{"compound": "MgHgS2", "space_group": "Pna21", "system": "(010) surface plane, thickness t = 12.2 Å", "method": "TM", "remark": "doubtful: it includes the strain energy of another functional's geometry", "surface energy σ [J/m2]": 0.42}
{"compound": "Ti5Te", "space_group": "Cmmm", "system": "(100) surface, 4.0 Å film", "method": "HSE06", "remark": "doubtful: it includes the strain energy of another functional's geometry", "surface energy σ [J/m2]": 1.58}
{"compound": "CaSb", "space_group": "P63/mmc", "system": "(10-10) surface plane, thickness t = 16.4 Å", "method": "PET-MAD-S 1.6 (machine-learned potential)", "remark": "doubtful: the cells may differ in a second way, such as a distortion that only some of them made, so their differences needn't come from the stated change", "surface energy σ [J/m2]": 0.56}
{"compound": "RbInPo", "space_group": "Cmcm", "system": "(001) surface plane, thickness t = 8.3 Å", "method": "MS0", "remark": "doubtful: it includes the strain energy of another functional's geometry", "surface energy σ [J/m2]": 0.29}